{"formula": "P in place of Ge or Si at the interface of PtSi(110) on Si0.5Ge0.5(111)", "case": "1.25×10¹⁴ per cm²", "xc": "r²SCAN", "remark": "the reference site may not be converged; a lone dopant may differ; an idealized interface; this method failed its lab check", "interface segregation energy with respect to a bulk-like site in Si0.5Ge0.5 [eV]": -1.18, "interface segregation energy with respect to a bulk-like site in PtSi [eV]": -1.86, "solute energy within PtSi referenced to that within Si0.5Ge0.5 [eV]": 0.67}
{"formula": "Sb in place of As at the interface of AlAs on GaAs(001)", "case": "1.56×10¹⁴ per cm²", "xc": "r²SCAN", "interface segregation energy with respect to a bulk-like site in GaAs [eV]": 0.00, "interface segregation energy with respect to a bulk-like site in AlAs [eV]": -0.31, "solute energy within AlAs referenced to that within GaAs [eV]": 0.31, "band offset shift (AlAs − GaAs) [eV]": 0.00}
{"formula": "interfacial Be occupying Al or Ga lattice sites in the Al0.25Ga0.75As/GaAs(001) heterostructure", "case": "1.56×10¹⁴ per cm²", "xc": "HSE", "interface segregation energy with respect to a bulk-like site in GaAs [eV]": 0.03, "interface segregation energy with respect to a bulk-like site in Al0.25Ga0.75As [eV]": -0.04, "solute energy within Al0.25Ga0.75As referenced to that within GaAs [eV]": 0.06}
{"formula": "Fe in place of Al, Ga or In at the interface of In0.5Al0.5P on In0.5Ga0.5P(001)", "case": "1.55×10¹⁴ per cm²", "xc": "HSE", "interface segregation energy with respect to a bulk-like site in In0.5Ga0.5P [eV]": 0.00, "interface segregation energy with respect to a bulk-like site in In0.5Al0.5P [eV]": -0.05, "solute energy within In0.5Al0.5P referenced to that within In0.5Ga0.5P [eV]": 0.06, "band offset shift (In0.5Al0.5P − In0.5Ga0.5P) [eV]": 0.00}
{"formula": "Pt(001)/GaAs(001) contact with an interfacial H interstitial", "case": "0.78×10¹⁴ per cm²", "xc": "r²SCAN", "remark": "an idealized interface; this method failed its lab check on Si and Ge", "interface segregation energy with respect to a bulk-like site in GaAs [eV]": -1.86, "dopant segregation energy (interface minus Pt bulk) [eV]": -0.61, "ΔSBH for electrons (doped − undoped) [eV]": -0.01}
{"formula": "Sb in place of As or P at the interface of In0.5Ga0.5As on InP(001)", "case": "0.72×10¹⁴ per cm²", "xc": "r²SCAN", "interface segregation energy with respect to a bulk-like site in InP [eV]": -0.03, "interface segregation energy with respect to a bulk-like site in In0.5Ga0.5As [eV]": 0.04, "band offset shift (In0.5Ga0.5As − InP) [eV]": 0.00}
{"formula": "substitutional Si on the Al, Ga or In site at the In0.5Al0.5P/In0.5Ga0.5P(001) heterointerface", "case": "1.55×10¹⁴ per cm²", "xc": "r²SCAN", "interface segregation energy with respect to a bulk-like site in In0.5Ga0.5P [eV]": 0.01, "interface segregation energy with respect to a bulk-like site in In0.5Al0.5P [eV]": -0.17, "solute energy within In0.5Al0.5P referenced to that within In0.5Ga0.5P [eV]": 0.19}
{"formula": "Pb substituting for Ge at the interface between GaAs and the Ge(110) substrate", "case": "1.46×10¹⁴ per cm²", "xc": "r²SCAN", "dopant segregation energy (interface minus Ge bulk) [eV]": -0.11, "shift in band alignment of GaAs with respect to germanium [eV]": 0.04}
{"formula": "Si(001)/Sc3Si5(11-20) heterointerface with N atoms occupying Si sites", "case": "1.12×10¹⁴ per cm²", "xc": "r²SCAN", "remark": "another sort of site lies lower; an idealized interface; this method failed its lab check", "dopant segregation energy (interface minus Si bulk) [eV]": -1.82, "interface segregation energy with respect to a bulk-like site in Sc3Si5 [eV]": -0.20, "impurity energy in bulk Sc3Si5 relative to bulk silicon [eV]": -1.62, "ΔSBH for electrons (doped − undoped) [eV]": 0.06}
{"formula": "Se in place of Si at the interface of PtSi(110) on Si(111)", "case": "1.3×10¹⁴ per cm²", "xc": "HSE", "remark": "an idealized interface; the same calculation in r2SCAN failed its lab check", "dopant segregation energy (interface minus Si bulk) [eV]": -2.02, "interface segregation energy with respect to a bulk-like site in PtSi [eV]": -2.52, "impurity energy in bulk PtSi relative to bulk silicon [eV]": 0.50, "ΔSBH for electrons (doped − undoped) [eV]": -0.06}
{"formula": "N in place of Ge or Si at the interface of Ge on Si0.25Ge0.75(001)", "case": "1.59×10¹⁴ per cm²", "xc": "HSE", "remark": "another sort of site lies lower; the alloy is an ordered stand-in", "interface segregation energy with respect to a bulk-like site in Si0.25Ge0.75 [eV]": 0.00, "dopant segregation energy (interface minus Ge bulk) [eV]": -0.15, "partitioning energy (bulk Ge minus bulk Si0.25Ge0.75) [eV]": 0.15}
{"formula": "C replacing Ge or Si at the interface between Si0.75Ge0.25 and the Si(110) substrate", "case": "0.6×10¹⁴ per cm²", "xc": "r²SCAN", "remark": "the alloy is an ordered stand-in", "dopant segregation energy (interface minus Si bulk) [eV]": -0.06, "interface segregation energy with respect to a bulk-like site in Si0.75Ge0.25 [eV]": -0.06, "shift in band alignment of Si0.75Ge0.25 with respect to silicon [eV]": 0.00}
{"formula": "Mg in place of Al, Ga or In at the interface of In0.5Al0.5P on In0.5Ga0.5P(001)", "case": "1.55×10¹⁴ per cm²", "xc": "HSE", "interface segregation energy with respect to a bulk-like site in In0.5Ga0.5P [eV]": 0.03, "interface segregation energy with respect to a bulk-like site in In0.5Al0.5P [eV]": -0.11, "solute energy within In0.5Al0.5P referenced to that within In0.5Ga0.5P [eV]": 0.14}
{"formula": "Sn in place of Ga or In at the interface of In0.25Ga0.75N on GaN(0001)", "case": "2.85×10¹⁴ per cm²", "xc": "HSE", "interface segregation energy with respect to a bulk-like site in GaN [eV]": -0.27, "interface segregation energy with respect to a bulk-like site in In0.25Ga0.75N [eV]": -0.01, "solute energy within In0.25Ga0.75N referenced to that within GaN [eV]": -0.26}
{"formula": "interfacial Si occupying Ga or In lattice sites in the In0.25Ga0.75As/GaAs(001) heterostructure", "case": "0.78×10¹⁴ per cm²", "xc": "r²SCAN", "interface segregation energy with respect to a bulk-like site in GaAs [eV]": -0.06, "interface segregation energy with respect to a bulk-like site in In0.25Ga0.75As [eV]": 0.05}
{"formula": "S replacing Si at the interface between Si(001) and SiO2, dimer interface model", "case": "0.84×10¹⁴ per cm²", "xc": "r²SCAN", "remark": "another sort of site lies lower; an idealized interface; this method failed its lab check", "dopant segregation energy (interface minus Si bulk) [eV]": -0.40, "electron potential energy step due to the dopant, SiO2 side minus Si side [eV]": -0.27}